Computed values

According to DFT-PBEsol, the (010) surface of NbVC [P21/m] (6.0 Å film) has a density of states within about 0.2 eV of the Fermi level of 0.969 states/eV per atom.
At the BLYP level, the (111) surface of fcc Ir [Fm-3m] (11.2 Å film) shows a density of states within about 0.2 eV of the Fermi level of 1.172 states/eV per atom.
According to DFT (LDA), a (110)-oriented surface of Au4 Ti1 [I4/m] (4.5 Å slab) has a density of states within about 0.2 eV of the Fermi level of 0.776 states/eV per atom.
At the DFT-PBEsol level, δ-Al3Ni2 [P-3m1] shows a density of states within about 0.2 eV of the Fermi level of 0.263 states/eV per atom.
At the DFT-PBE level, a (10-10)-oriented film of zirconium nitride (ZrN) (around 8 Å in thickness) shows a density of states within about 0.2 eV of the Fermi level of 0.379 states/eV per atom.
According to DFT-PBEsol, the (11-20) surface of Si2CGe [P3m1] (3.4 Å film) has a density of states within about 0.2 eV of the Fermi level of 0.108 states/eV per atom.
According to DFT-r2SCAN, a (100)-oriented surface of Ca1 Ge2 Pd2 [I4/mmm] (6.5 Å slab) has a density of states within about 0.2 eV of the Fermi level of 0.512 states/eV per atom.
According to DFT-PBEsol, Al2 Co2 Ti1 [I4mm] has a density of states within about 0.2 eV of the Fermi level of 0.723 states/eV per atom.